DFT results

compound & symmetry & theory & volume [Å³ per atom] \\
\hline
zirconium silver germanide Zr$_3$Ag$_4$Ge$_2$ & P$\bar{6}$2m, hexagonal & GGA-PBE & 18.9 \\
potassium scandium tin oxide KScSn$_2$O$_6$ & Pmm2, orthorhombic & GGA-PBE & 14.1 \\